zinc blende Ge₀.₅Si₀.₅, substitutional cobalt on the germanium site (Co_Ge), ordered model, neutral, 1 unpaired electron by HSE06 (remark: rough, as its electronic state depends on the k-points) → distance from Co to Si (the nearest Si) 2.32 Å, stretching force constant between Co and Si (the nearest Si) 7.1 eV/Å², distance from Co to Si (the 2nd to 4th nearest Si) 2.34 Å, stretching force constant between Co and Si (the 2nd to 4th nearest Si) 5.3 eV/Å²